Relaxed structures from a DFT study of a C vacancy near the interface of SiO2 on 4H-SiC(1-100)

They can include metastable forms and reference structures, such as a clean host or a free molecule. Learned potentials proposed many of the starting structures, and made any amorphous part.

A periodic cell (C79H4O69Si112, charge +1, net moment 1 μB), relaxed in r2SCAN:
264
Lattice="12.3112 0 0 0 10.0772 0 -0.1149 0.7693 25.09" pbc="T T T"
C 4.595 7.257 0.149
Si 7.603 5.174 0.154
Si 4.48 5.357 0.151
C 7.76 7.09 0.197
C 1.485 7.208 0.234
H 3.036 10.056 0.175
Si 10.739 5.114 0.333
Si 1.461 5.318 0.306
C 10.732 7.021 0.374
Si 5.913 2.818 0.918
C 6.017 4.665 1.001
Si 9.215 2.558 1.143
Si 2.999 2.817 1.113
C 9.115 4.444 1.09
Si 3.048 7.795 1.13
Si 6.169 7.803 1.05
Si 0.007 2.67 1.179
C 12.291 4.546 1.179
C 3.015 4.71 1.178
Si 9.216 7.734 1.209
Si 12.28 7.758 1.187
C 9.209 9.632 1.238
C 12.24 9.64 1.198
C 3.051 9.659 1.201
C 6.203 9.746 1.171
Si 4.597 0.238 2.026
C 1.535 2.099 2.046
C 4.541 2.135 1.979
Si 1.506 0.205 2.052
Si 10.758 0.167 2.134
C 10.77 2.064 2.074
Si 7.715 0.095 2.162
O 8.006 1.855 2.368
Si 6.102 5.212 2.849
C 6.159 7.12 2.846
Si 9.196 5.161 2.895
Si 3.044 5.264 2.945
C 9.214 7.066 2.948
C 12.295 7.1 2.946
C 3.06 7.15 2.915
Si 12.29 5.201 2.954
Si 1.532 2.709 3.829
Si 4.59 2.721 3.78
Si 10.77 2.692 3.845
C 7.652 4.531 3.755
C 1.52 4.598 3.844
C 4.594 4.605 3.795
C 10.737 4.573 3.815
Si 1.522 7.748 3.832
Si 7.676 7.695 3.825
Si 10.759 7.708 3.848
Si 4.609 7.753 3.783
C 1.513 9.636 3.826
C 4.607 9.647 3.799
Si 7.723 2.669 3.922
C 7.684 9.589 3.888
C 10.753 9.601 3.878
Si -0.011 0.174 4.743
Si 3.061 0.184 4.706
Si 6.128 0.161 4.725
C -0.008 2.072 4.718
C 3.073 2.08 4.694
C 6.146 2.057 4.655
Si 9.233 0.155 4.773
C 9.247 2.059 4.766
Si 1.515 5.222 5.623
Si 4.597 5.222 5.582
Si 7.671 5.192 5.586
Si 10.747 5.209 5.604
C 1.521 7.115 5.611
C 4.608 7.119 5.568
C 7.678 7.084 5.59
C 10.757 7.098 5.616
Si -0.018 2.697 6.499
Si 3.06 2.699 6.475
Si 6.143 2.689 6.463
Si 9.239 2.691 6.534
C 3.065 4.589 6.493
C 6.13 4.574 6.456
C 9.215 4.577 6.486
C 12.279 4.585 6.501
Si -0.02 7.731 6.515
Si 3.068 7.735 6.489
Si 6.142 7.726 6.48
Si 9.22 7.719 6.505
C -0.017 9.619 6.51
C 3.059 9.624 6.481
C 6.143 9.616 6.488
C 9.226 9.608 6.525
C 4.607 2.064 7.322
C 1.516 2.07 7.361
C 7.678 2.064 7.36
C 10.773 2.073 7.419
Si 4.599 10.245 7.366
Si 7.682 10.246 7.39
Si 10.767 10.25 7.419
Si 1.521 10.253 7.388
Si 6.133 5.21 8.24
C 6.154 7.102 8.246
Si 3.064 5.214 8.288
Si 9.217 5.215 8.277
Si 12.271 5.215 8.293
C -0.029 7.108 8.295
C 3.072 7.108 8.271
C 9.22 7.106 8.277
Si 1.501 2.688 9.139
Si 4.607 2.693 9.087
Si 7.673 2.694 9.138
C 7.664 4.581 9.103
C 4.607 9.604 9.129
Si 10.767 2.702 9.209
C 1.501 4.578 9.153
C 4.618 4.582 9.167
C 10.737 4.593 9.218
Si 1.524 7.733 9.164
Si 4.631 7.72 9.151
Si 7.684 7.734 9.164
Si 10.741 7.736 9.199
C 1.513 9.62 9.163
C 7.689 9.62 9.156
C 10.767 9.624 9.19
C 3.067 2.037 9.918
C 6.12 2.058 9.968
C 9.207 2.068 10.033
Si 3.071 10.216 10.022
Si 6.137 10.252 10.009
C 0 2.087 10.12
Si -0.012 10.26 10.099
Si 9.226 10.261 10.063
Si 1.494 5.226 10.927
Si 7.654 5.223 10.857
C 1.528 7.116 10.938
C 4.673 7.102 10.934
C 7.689 7.121 10.945
Si 4.657 5.209 10.991
Si 10.728 5.248 11.033
C 10.72 7.14 11.005
Si 3.048 2.689 11.621
Si 6.075 2.665 11.726
Si 9.218 2.676 11.81
C 3.044 4.577 11.75
C 9.129 4.551 11.785
Si 3.119 7.687 11.786
Si -0.02 7.756 11.821
Si 6.181 7.79 11.843
C 3.083 9.558 11.803
C 6.146 9.664 11.773
C 9.228 9.683 11.85
Si -0.003 2.746 11.942
C 6.214 4.539 11.865
C -0.035 4.641 11.934
Si 9.183 7.806 11.891
C -0.011 9.617 11.89
C 4.525 2.078 12.6
C 7.612 2.106 12.643
C 1.622 2.04 12.656
C 10.745 2.078 12.727
Si 1.575 10.213 12.698
Si 4.599 10.265 12.667
Si 7.655 10.318 12.688
Si 10.769 10.282 12.804
O 8.702 4.936 13.154
O 3.292 6.914 13.237
O -0.057 7.098 13.322
Si 7.159 4.441 13.537
Si 2.999 5.323 13.462
O 6.387 7.481 13.469
O 8.977 7.551 13.521
Si 0.089 5.499 13.624
H 10.675 2.468 13.753
O 7.312 2.826 13.894
O 2.133 2.51 13.956
Si 3.777 2.762 14.137
H 4.633 9.806 14.07
O 1.57 5.233 14.203
O 1.719 9.707 14.226
O 7.613 9.708 14.201
O 4.017 4.39 14.33
Si 7.657 8.078 14.351
O 10.822 9.818 14.373
O 11.375 5.083 14.796
O 6.652 5.118 14.877
O 4.211 2.065 15.501
O 2.786 7.738 15.74
Si 1.752 8.994 15.673
O 7.644 7.805 15.944
Si 11.183 9.409 15.906
O 0.228 8.513 15.973
Si 11.323 4.687 16.364
Si 6.102 5.162 16.395
O 11.008 3.1 16.455
O 5.065 6.409 16.46
O 9.944 8.682 16.614
O 11.515 0.618 16.807
Si 3.976 7.525 16.835
O 2.271 10.101 16.751
Si 4.194 2.836 16.927
O 5.483 3.783 16.972
O 2.949 3.858 17.079
O 0.442 4.939 17.124
O 10.113 5.466 17.079
O 4.611 9.024 17.107
O 7.408 5.279 17.292
Si 8.496 8.355 17.251
Si 11.69 2.041 17.471
O 0.926 2.435 17.724
Si 3.574 10.153 17.726
Si 1.527 3.939 17.823
O 4.16 1.574 17.949
Si 8.796 5.546 18.017
O 7.759 9.643 17.968
O 3.226 7.1 18.216
O 8.674 7.153 18.361
O 11.016 2.154 18.931
O 8.904 4.379 19.159
O 3.159 9.597 19.195
O 1.804 4.365 19.358
Si 8.007 10.221 19.497
Si 3.315 8.018 19.55
O 9.58 9.805 19.622
O 7.887 1.803 19.786
O 4.808 7.782 20.119
Si 8.566 3.261 20.313
O 11.679 8.178 20.358
Si 11.279 2.181 20.528
O 2.081 7.612 20.49
O 7 9.339 20.482
Si 10.668 9.405 20.741
Si 1.195 4.364 20.851
O 11.539 0.665 21.049
O 0.201 3.1 21.008
Si 6.091 8.082 21.044
O 9.906 2.807 21.112
O 0.367 5.753 21.058
Si 0.598 7.358 21.069
O 6.931 6.698 21.22
O 7.798 4.202 21.439
O 2.425 4.178 21.93
O 9.679 9.049 21.968
Si 7.796 5.677 22.138
O 9.218 6.483 22.38
O 5.448 8.321 22.51
O 0.605 7.909 22.582
Si 9.354 7.959 23.074
O 2.91 9.039 23.129
Si 2.713 4.545 23.473
Si 1.376 8.825 23.639
Si 4.458 8.95 23.592
O 4.051 5.481 23.742
O 7.293 5.47 23.689
O 0.693 10.324 23.674
O 5.018 10.486 23.716
O 7.673 1.157 23.936
O 1.422 5.444 23.9
O 7.976 8.326 23.914
O 10.433 1.105 23.988
H 10.703 5.48 24.009
O 10.629 8.173 24.067
Si 6.146 1.2 24.539
Si 11.97 1.092 24.587
O 5.728 2.784 24.575
O 2.836 3.302 24.559
Si 9.045 1.384 24.787
O -0.05 2.701 24.784

A periodic cell (C79H4O69Si112), relaxed in r2SCAN:
264
Lattice="12.3112 0 0 0 10.0772 0 -0.1149 0.7693 25.09" pbc="T T T"
Si 7.6 5.214 0.16
Si 4.491 5.355 0.161
C 7.758 7.116 0.184
C 1.484 7.213 0.241
C 4.591 7.258 0.151
H 3.04 10.065 0.18
Si 10.731 5.122 0.341
Si 1.461 5.315 0.313
C 10.735 7.031 0.378
Si 6.166 2.805 0.84
C 6.021 4.684 0.989
Si 6.168 7.814 1.044
Si 8.91 2.591 1.072
Si 3.055 2.814 1.111
C 9.108 4.492 1.078
Si 3.051 7.804 1.132
Si 12.277 2.668 1.183
C 12.288 4.551 1.179
C 3.021 4.71 1.177
Si 9.215 7.748 1.205
Si 12.276 7.772 1.191
C 9.198 9.631 1.239
C 3.057 9.671 1.207
C 6.203 9.743 1.166
C 12.232 9.654 1.207
Si 1.505 0.219 2.048
Si 4.618 0.261 2.018
C 1.544 2.11 2.034
C 10.696 2.087 2.046
C 4.64 2.155 1.952
Si 10.732 0.204 2.128
Si 7.711 0.07 2.183
O 8.029 1.751 2.517
Si 6.103 5.203 2.828
C 6.162 7.116 2.845
Si 9.193 5.157 2.881
Si 12.286 5.201 2.95
Si 3.049 5.261 2.941
C 9.211 7.064 2.947
C 12.293 7.103 2.949
C 3.062 7.151 2.917
Si 1.535 2.708 3.816
Si 4.615 2.716 3.756
Si 10.753 2.685 3.814
C 7.654 4.512 3.755
C 1.52 4.599 3.843
C 4.599 4.604 3.793
C 10.733 4.573 3.814
Si 7.675 7.681 3.83
Si 10.753 7.713 3.841
Si 1.522 7.75 3.827
Si 4.614 7.754 3.776
C 1.513 9.637 3.826
C 4.611 9.646 3.799
C 7.68 9.558 3.912
C 10.747 9.605 3.876
Si 7.731 2.643 3.962
Si -0.016 0.178 4.733
Si 3.064 0.185 4.697
Si 6.129 0.152 4.731
C 6.145 2.049 4.686
C -0.011 2.074 4.71
C 3.083 2.081 4.683
Si 9.231 0.151 4.777
C 9.26 2.055 4.805
Si 1.516 5.219 5.616
Si 4.602 5.217 5.574
Si 7.673 5.178 5.581
Si 10.746 5.204 5.596
C 1.522 7.114 5.612
C 4.611 7.115 5.569
C 7.679 7.067 5.598
C 10.756 7.096 5.616
Si -0.018 2.693 6.487
Si 3.065 2.695 6.463
Si 6.141 2.681 6.47
Si 9.249 2.687 6.548
C 3.068 4.586 6.492
C 6.131 4.567 6.462
C 9.218 4.572 6.494
C 12.279 4.583 6.501
Si -0.021 7.729 6.508
Si 3.07 7.732 6.483
Si 6.145 7.718 6.48
Si 9.22 7.711 6.504
C -0.017 9.618 6.509
C 3.061 9.622 6.48
C 6.144 9.608 6.499
C 9.227 9.6 6.535
C 4.605 2.059 7.331
C 1.518 2.068 7.358
C 7.68 2.06 7.374
C 10.783 2.069 7.432
Si 4.599 10.241 7.366
Si 7.684 10.241 7.392
Si 10.769 10.246 7.418
Si 1.522 10.251 7.381
Si 6.135 5.205 8.238
Si 3.066 5.21 8.282
Si 9.219 5.211 8.276
Si 12.272 5.212 8.287
C -0.028 7.105 8.296
C 3.073 7.105 8.273
C 6.155 7.097 8.252
C 9.221 7.101 8.284
Si 1.503 2.684 9.132
Si 4.606 2.689 9.088
Si 7.675 2.689 9.142
C 7.665 4.577 9.109
C 4.607 9.6 9.134
Si 10.772 2.698 9.211
C 1.502 4.575 9.153
C 4.619 4.578 9.171
C 10.739 4.59 9.223
Si 1.525 7.73 9.159
Si 4.632 7.716 9.15
Si 7.685 7.73 9.166
Si 10.742 7.732 9.198
C 1.514 9.617 9.163
C 7.69 9.615 9.164
C 10.769 9.62 9.195
C 3.066 2.033 9.922
C 6.119 2.054 9.974
C 9.21 2.064 10.04
Si 3.071 10.213 10.02
Si 6.138 10.247 10.011
C 0.005 2.084 10.126
Si -0.009 10.257 10.098
Si 9.228 10.257 10.065
Si 1.495 5.222 10.923
Si 7.656 5.219 10.858
C 1.529 7.114 10.938
C 4.674 7.099 10.938
Si 4.657 5.205 10.989
Si 10.729 5.245 11.032
C 7.69 7.117 10.952
C 10.722 7.136 11.009
Si 3.048 2.686 11.621
Si 6.077 2.662 11.727
Si 9.22 2.673 11.812
C 9.131 4.548 11.789
C 3.044 4.574 11.752
Si 3.119 7.683 11.785
Si -0.018 7.752 11.82
Si 6.182 7.786 11.845
C 3.083 9.555 11.806
C 6.146 9.66 11.778
Si -0.001 2.743 11.942
C 6.215 4.535 11.869
C -0.033 4.638 11.936
Si 9.184 7.802 11.893
C -0.01 9.614 11.893
C 9.23 9.679 11.855
C 4.525 2.075 12.603
C 7.613 2.104 12.647
C 1.624 2.037 12.661
C 10.747 2.076 12.73
Si 1.576 10.21 12.697
Si 4.599 10.261 12.668
Si 7.657 10.315 12.689
Si 10.771 10.28 12.804
O 8.703 4.933 13.16
O 3.289 6.912 13.24
O -0.051 7.096 13.324
Si 7.159 4.438 13.538
Si 2.998 5.32 13.461
O 6.388 7.48 13.475
O 8.979 7.549 13.527
Si 0.092 5.497 13.622
H 10.68 2.465 13.756
O 7.314 2.824 13.9
O 2.135 2.505 13.963
Si 3.778 2.76 14.137
H 4.631 9.806 14.073
O 1.571 5.228 14.206
O 1.717 9.708 14.228
O 7.614 9.708 14.205
O 4.016 4.389 14.332
Si 7.659 8.078 14.354
O 10.825 9.818 14.377
O 11.378 5.085 14.797
O 6.653 5.114 14.88
O 4.215 2.068 15.504
O 2.788 7.74 15.741
Si 1.752 8.995 15.673
O 7.647 7.807 15.949
Si 11.184 9.41 15.909
O 0.23 8.514 15.978
Si 11.325 4.688 16.364
Si 6.104 5.164 16.397
O 11.013 3.1 16.451
O 5.067 6.412 16.461
O 9.946 8.685 16.618
O 11.518 0.62 16.81
Si 3.977 7.528 16.837
O 2.272 10.103 16.75
Si 4.194 2.84 16.929
O 5.483 3.787 16.977
O 2.949 3.863 17.081
O 0.442 4.94 17.127
O 10.112 5.463 17.078
O 4.612 9.028 17.105
O 7.409 5.283 17.294
Si 8.498 8.357 17.257
Si 11.693 2.044 17.473
O 0.931 2.437 17.72
Si 3.574 10.155 17.728
Si 1.528 3.942 17.83
O 4.159 1.577 17.95
Si 8.797 5.544 18.021
O 7.762 9.644 17.975
O 3.224 7.104 18.215
O 8.679 7.152 18.362
O 11.021 2.166 18.93
O 8.906 4.374 19.156
O 3.157 9.598 19.194
O 1.808 4.367 19.361
Si 8.012 10.22 19.509
Si 3.32 8.019 19.554
O 9.588 9.809 19.618
O 7.891 1.805 19.79
O 4.82 7.79 20.1
Si 8.568 3.264 20.323
O 11.692 8.185 20.344
Si 11.286 2.187 20.53
O 2.088 7.611 20.491
O 7.003 9.339 20.488
Si 10.679 9.408 20.74
Si 1.202 4.372 20.86
O 11.553 0.669 21.035
O 0.205 3.109 21.003
O 0.368 5.76 21.049
O 9.911 2.808 21.111
Si 0.602 7.365 21.075
Si 6.091 8.078 21.05
O 6.934 6.695 21.204
O 7.805 4.212 21.439
O 2.43 4.191 21.932
O 9.693 9.052 21.96
Si 7.802 5.689 22.144
O 9.223 6.499 22.361
O 5.43 8.296 22.504
O 0.6 7.92 22.58
Si 9.361 7.97 23.076
O 2.903 9.031 23.124
Si 2.721 4.554 23.484
Si 4.451 8.939 23.597
O 4.052 5.496 23.74
O 7.298 5.495 23.687
Si 1.372 8.83 23.651
O 0.684 10.326 23.679
O 5.019 10.464 23.702
O 7.664 1.131 23.92
O 1.425 5.456 23.898
O 7.977 8.341 23.895
O 10.423 1.091 23.991
H 10.704 5.501 24.013
O 10.634 8.179 24.066
Si 6.135 1.208 24.522
O 5.656 2.767 24.519
Si 11.956 1.097 24.595
O 2.836 3.308 24.555
Si 9.027 1.404 24.787
O -0.056 2.703 24.781

A periodic cell (C79H4O69Si112, charge -4), relaxed in r2SCAN:
264
Lattice="12.3112 0 0 0 10.0772 0 -0.1149 0.7693 25.09" pbc="T T T"
C 4.577 7.225 0.146
Si 7.597 5.171 0.224
Si 4.482 5.328 0.178
C 7.748 7.069 0.192
C 1.472 7.17 0.24
H 3.029 10.042 0.17
Si 1.42 5.27 0.33
Si 10.634 5.004 0.417
C 10.731 6.923 0.392
Si 6.156 2.763 1.004
C 5.997 4.66 1.016
Si 6.165 7.803 1.047
Si 3.038 2.782 1.129
Si 3.042 7.78 1.136
C 6.179 9.676 1.137
Si 12.226 2.608 1.212
C 9.024 4.479 1.202
C 12.257 4.498 1.193
C 2.998 4.682 1.175
Si 9.224 7.705 1.2
Si 12.251 7.725 1.195
C 9.248 9.541 1.162
C 3.047 9.646 1.195
C 12.229 9.603 1.192
Si 8.473 2.511 1.538
Si 1.493 0.193 2.041
Si 4.624 0.225 2.005
C 1.536 2.083 2.031
C 4.606 2.126 1.968
Si 7.761 0.193 2.054
Si 10.722 0.178 2.114
C 10.748 2.011 2.134
C 6.155 7.14 2.844
Si 6.112 5.239 2.868
Si 9.153 5.204 2.927
Si 3.039 5.256 2.946
C 3.057 7.146 2.914
Si 12.264 5.184 2.959
C 9.216 7.099 2.96
C 12.288 7.088 2.954
Si 1.528 2.701 3.82
Si 4.621 2.721 3.765
Si 10.751 2.673 3.827
Si 7.786 2.784 3.783
C 1.513 4.595 3.841
C 4.589 4.615 3.795
C 10.719 4.578 3.828
Si 7.682 7.749 3.812
Si 10.746 7.728 3.848
Si 1.514 7.751 3.823
Si 4.616 7.772 3.772
C 1.51 9.637 3.821
C 7.695 9.623 3.843
C 4.614 9.656 3.787
C 7.631 4.669 3.855
C 10.746 9.601 3.87
C 6.181 2.099 4.624
Si 3.073 0.196 4.689
Si 6.159 0.207 4.679
Si 9.222 0.194 4.743
Si 12.282 0.192 4.728
C 0 2.086 4.735
C 3.082 2.092 4.686
C 9.247 2.082 4.781
Si 1.512 5.228 5.614
Si 4.6 5.241 5.575
Si 10.739 5.222 5.6
Si 7.663 5.258 5.604
C 1.519 7.123 5.604
C 4.61 7.139 5.565
C 7.678 7.142 5.605
C 10.754 7.112 5.622
Si 6.164 2.712 6.421
Si -0.014 2.706 6.494
Si 3.064 2.71 6.461
Si 9.231 2.71 6.513
C 3.065 4.604 6.49
C 6.127 4.602 6.47
C 9.212 4.603 6.5
C 12.28 4.598 6.504
Si -0.018 7.753 6.508
Si 3.062 7.759 6.479
Si 6.152 7.773 6.473
Si 9.212 7.763 6.503
C -0.019 9.637 6.502
C 3.067 9.643 6.469
C 9.234 9.641 6.514
C 6.145 9.656 6.466
C 4.617 2.091 7.313
Si 4.607 10.273 7.34
C 1.522 2.078 7.367
C 7.677 2.082 7.364
C 10.774 2.096 7.424
Si 1.524 10.246 7.372
Si 7.689 10.255 7.37
Si 10.765 10.275 7.4
Si 6.13 5.236 8.231
C 6.15 7.127 8.244
Si 3.072 5.234 8.273
Si 9.227 5.241 8.267
Si 12.271 5.236 8.28
C -0.032 7.121 8.293
C 3.077 7.124 8.265
C 9.225 7.128 8.28
Si 1.507 2.699 9.13
Si 4.614 2.713 9.072
Si 7.675 2.711 9.126
C 7.667 4.603 9.104
Si 4.635 7.747 9.132
Si 1.524 7.758 9.129
Si 7.684 7.765 9.136
C 4.612 9.633 9.123
Si 10.77 2.722 9.195
C 1.506 4.594 9.15
C 4.622 4.599 9.168
C 10.745 4.612 9.221
Si 10.746 7.762 9.181
C 1.516 9.632 9.158
C 7.695 9.64 9.15
C 10.774 9.65 9.19
C 3.074 2.055 9.915
C 6.121 2.078 9.969
C 9.212 2.092 10.032
Si 3.058 10.239 10.017
Si 6.161 10.271 10.008
C 0.001 2.107 10.12
Si 0.014 10.281 10.103
Si 9.215 10.29 10.06
Si 7.661 5.245 10.843
Si 1.5 5.243 10.908
C 1.535 7.132 10.929
C 4.676 7.113 10.921
C 7.696 7.142 10.944
Si 4.661 5.222 10.968
Si 10.732 5.26 11.014
C 10.727 7.149 10.997
Si 3.053 2.698 11.605
Si 6.079 2.675 11.711
C 3.049 4.589 11.748
Si 9.218 2.683 11.796
C 9.135 4.565 11.782
Si 3.133 7.704 11.77
Si -0.021 7.771 11.805
Si 6.177 7.811 11.826
C 3.099 9.566 11.804
C 6.144 9.671 11.776
C 9.242 9.689 11.849
Si 0 2.744 11.919
C -0.029 4.646 11.933
C 6.218 4.555 11.863
Si 9.202 7.822 11.876
C -0.012 9.621 11.9
C 1.624 2.044 12.637
C 4.527 2.085 12.6
C 7.614 2.112 12.627
Si 1.581 10.236 12.64
Si 7.662 10.339 12.634
C 10.748 2.079 12.722
Si 4.609 10.26 12.659
Si 10.774 10.276 12.783
O 8.709 4.951 13.162
O 3.288 6.923 13.237
O -0.046 7.102 13.319
Si 3 5.332 13.442
Si 7.163 4.447 13.508
O 6.404 7.492 13.47
O 9.002 7.563 13.525
Si 0.104 5.504 13.598
H 10.683 2.47 13.747
O 7.317 2.846 13.905
O 2.128 2.528 13.966
Si 3.77 2.773 14.109
H 4.648 9.846 14.084
O 1.577 5.246 14.212
O 1.729 9.731 14.207
O 7.634 9.734 14.182
O 4.01 4.404 14.342
Si 7.676 8.11 14.317
O 10.83 9.858 14.395
O 11.403 5.1 14.809
O 6.657 5.129 14.864
O 4.205 2.083 15.492
Si 1.769 9.017 15.632
O 2.803 7.756 15.736
O 7.668 7.826 15.928
Si 11.201 9.417 15.896
O 0.253 8.529 15.977
Si 11.342 4.684 16.359
Si 6.113 5.168 16.367
O 11.035 3.094 16.457
O 5.085 6.423 16.468
O 9.979 8.675 16.633
O 2.287 10.108 16.742
O 11.527 0.608 16.841
Si 3.992 7.541 16.821
Si 4.197 2.849 16.906
O 5.482 3.801 16.971
O 2.954 3.869 17.1
O 10.125 5.441 17.094
O 4.632 9.039 17.101
O 0.445 4.933 17.156
Si 8.515 8.352 17.235
O 7.416 5.273 17.278
Si 11.703 2.037 17.482
O 0.942 2.428 17.736
Si 3.587 10.163 17.712
Si 1.535 3.934 17.848
O 4.171 1.587 17.938
Si 8.798 5.531 18.017
O 7.785 9.633 17.976
O 3.244 7.117 18.204
O 8.683 7.141 18.346
O 11.026 2.166 18.937
O 8.89 4.357 19.153
O 3.181 9.605 19.185
O 1.821 4.342 19.381
Si 3.339 8.024 19.549
Si 8.02 10.194 19.519
O 9.595 9.798 19.641
O 7.885 1.783 19.787
O 4.834 7.784 20.1
Si 8.548 3.252 20.332
O 11.719 8.183 20.316
Si 11.276 2.174 20.542
O 2.097 7.606 20.465
O 7.012 9.308 20.484
Si 10.688 9.378 20.76
Si 1.207 4.359 20.882
O 11.549 0.655 21.033
O 0.194 3.103 21.004
O 0.379 5.754 21.027
O 9.898 2.797 21.105
Si 0.617 7.36 21.071
Si 6.094 8.057 21.083
O 6.908 6.66 21.231
O 7.759 4.182 21.427
O 2.428 4.17 21.945
O 9.719 8.957 21.958
Si 7.785 5.649 22.184
O 9.229 6.426 22.298
O 5.42 8.315 22.509
O 0.609 7.909 22.563
Si 9.381 7.867 23.086
O 2.897 8.989 23.109
Si 2.714 4.532 23.515
Si 4.438 8.94 23.628
O 4.043 5.472 23.738
O 7.306 5.47 23.715
Si 1.373 8.798 23.674
O 0.7 10.295 23.668
O 4.97 10.483 23.694
O 7.636 0.904 23.862
O 10.447 0.955 23.895
O 1.403 5.417 23.898
O 7.99 8.224 23.869
H 10.576 5.368 24.087
O 10.657 8.038 24.058
Si 6.151 1.148 24.541
Si 11.938 1.04 24.593
O 5.8 2.738 24.617
O 2.843 3.274 24.556
Si 9.032 1.23 24.691
O -0.089 2.645 24.79
O 8.908 2.799 25.061
